Simulation summary

AgCaSr4 (P4/mmm) by DFT (r2SCAN) -> shear modulus 6.2 GPa, Young's modulus 16.4 GPa, Poisson ratio 0.33, density 3.10 g/cm³, hydrostatic bulk modulus 16.1 GPa, universal anisotropy index 3.9
Rh6RuNi (P4/mmm) by DFT (r2SCAN) -> shear modulus 159 GPa, Young's modulus 400 GPa, Poisson ratio 0.26, density 12.1 g/cm³, hydrostatic bulk modulus 274 GPa, universal anisotropy index 0.32
HfMoAs (P-62m) by DFT (r2SCAN) -> shear modulus 107 GPa, Young's modulus 271 GPa, Poisson ratio 0.27, density 11.5 g/cm³, hydrostatic bulk modulus 196 GPa, universal anisotropy index 0.10
Y8P3NSe3 (R-3m) by DFT (r2SCAN) -> shear modulus 54.1 GPa, Young's modulus 133 GPa, Poisson ratio 0.23, density 4.93 g/cm³, hydrostatic bulk modulus 82.1 GPa, universal anisotropy index 0.60
C13H12O2 (P-1) by r2SCAN+rVV10 -> shear modulus 6.2 GPa, Young's modulus 16.1 GPa, Poisson ratio 0.29, density 1.38 g/cm³, hydrostatic bulk modulus 12.6 GPa, universal anisotropy index 1.6
ZrFeB4 (Cmmm) by DFT (r2SCAN) -> shear modulus 203 GPa, Young's modulus 468 GPa, Poisson ratio 0.15, density 5.98 g/cm³, hydrostatic bulk modulus 219 GPa, universal anisotropy index 0.19
NiCaSiN (P4/nmm) by DFT (r2SCAN) -> shear modulus 64.3 GPa, Young's modulus 165 GPa, Poisson ratio 0.28, density 4.20 g/cm³, hydrostatic bulk modulus 126 GPa, universal anisotropy index 0.34
Ag2MgLa8 (C2/m) by DFT (r2SCAN) -> shear modulus 15.3 GPa, Young's modulus 40.0 GPa, Poisson ratio 0.30, density 6.22 g/cm³, hydrostatic bulk modulus 33.7 GPa, universal anisotropy index 0.97